First-principles data

Compound	Space group	Theory	Real relative permittivity (n² − k²) at 633 nm	Imaginary permittivity ε″ at 633 nm
AgAu3InGa	P21/m	r²SCAN	-21	17
AgAsSe	P21	r²SCAN	15	6.7
MoGa4	Im-3m	r²SCAN	17	12
Ta2NbMo5	I4/mmm	r²SCAN	-3.3	21
Hf1 Ni2 Y1	P4/mmm, No. 123	r²SCAN	0.28	11
Ba4AsI2Cl	P2/m	r²SCAN+rVV10	2.0	0.77
Al1 Cu4 Y2 Zn3	P-4m2, No. 115	r²SCAN	-13	7.7
Nb2 Ni1 Si2	Immm, No. 71	r²SCAN	3.5	19
Ca5 Y1 Zn6	Cmmm, No. 65	r²SCAN	-2.6	9.2
Sr2Mg2Zn15	R-3m	r²SCAN	-19	30
SrCa	Pmma	r²SCAN	-6.1	8.6
Co1 Ga4 La1	Cmcm, No. 63	r²SCAN	-2.0	29
Ca3 La1 Zn8	R3m, No. 160	r²SCAN	-17	13
Ag1 Rh1 Sc2	P4/mmm, No. 123	r²SCAN	-3.2	8.2
BaLaMg2In2	P-3m1	r²SCAN	1.2	22
Mg1 Pd2 Zn10	Fmmm, No. 69	r²SCAN	-21	20
Ge4 Ir1 La2 Rh3	P-4m2, No. 115	r²SCAN	3.1	16
Ca3 Ga9 Pt2	Immm, No. 71	r²SCAN	-4.2	21
Ag1 Cu1 Ga1	P4/nmm, No. 129	r²SCAN	-13	18
As3 Ca2 Pd2 Pt2	I-4m2, No. 119	r²SCAN	-0.40	16
Y2CuSn6	Cmmm	r²SCAN	-7.9	25
Ba1 Bi1 Sn1	Cmcm, No. 63	r²SCAN+rVV10	-0.60	17
Cu5 Pt1 Sc6	Cmmm, No. 65	r²SCAN	-4.1	7.5
Pt9 Sc2 Y1	P4/mmm, No. 123	r²SCAN	22	26